zinc-blende InP (F-43m), O on P's site next to Si on In's site, charge 0 by r2SCAN meta-GGA (remark: such values missed their lab check, which had only other elements; one k-point can split like atoms by about 0.3 eV) → In 3d E<sub>B</sub>(defective) − E<sub>B</sub>(pristine) in the initial-state picture for an atom 2.6 Å from the defect centre 0.65 eV, initial-state E<sub>B</sub>(defective) − E<sub>B</sub>(pristine) for In 3d, averaged over 2 atoms 2.9 Å from the defect center 0.18 eV, phosphorus 2p initial-state chemical shift in binding energy, referenced to the perfect lattice and averaged over the 2 atoms in the lower-valued of 2 distinct sets lying 3.1 Å from the centre of the defect 0.25 eV, initial-state P 2p core-level shift (CLS, binding-energy scale) from pristine bulk for one atom in the shell 3.1 Å from the defect center, higher in value of the shell's 2 site classes 0.38 eV, initial-state E<sub>B</sub>(defective) − E<sub>B</sub>(pristine) for P 2p, averaged over 4 atoms 4.1 Å from the defect center 0.05 eV, initial-state E<sub>B</sub>(defective) − E<sub>B</sub>(pristine) for In 3d, averaged over 2 atoms 4.2 Å from the defect center 0.07 eV
cubic indium oxide, defect pair of N on the O site and Ga on the In site, charge +1, on the In site with 6 O at 2.13 to 2.23 Å by r2SCAN meta-GGA (remark: such values missed their lab check, which had only other elements) → In 3d E<sub>B</sub>(defective) − E<sub>B</sub>(pristine) in the initial-state picture for an atom 3.0 Å from the defect centre 0.34 eV, initial-state ΔE<sub>B</sub>(In 3d), defective minus perfect crystal, for a single atom 3.1 Å from the defect centre (lower signed value of 2 site types there) 0.24 eV, initial-state In 3d core-level shift (CLS, binding-energy scale) from pristine bulk for one atom in the shell 3.1 Å from the defect center, higher in value of the shell's 2 site classes 0.66 eV, indium 3d initial-state chemical shift in binding energy, referenced to the perfect lattice and averaged over the 2 atoms in the lower-valued of 2 distinct sets lying 3.7 Å from the centre of the defect 0.35 eV, initial-state In 3d core-level shift (CLS, binding-energy scale) from pristine bulk for one atom in the shell 3.7 Å from the defect center, higher in value of the shell's 2 site classes 0.66 eV, In 3d E<sub>B</sub>(defective) − E<sub>B</sub>(pristine) in the initial-state picture for an atom 4.0 Å from the defect centre 0.36 eV